Simulation summary

r2SCAN meta-GGA gives Sr3PdGa10O20 (C2/m) a c-axis hole effective mass of 1.3 m0.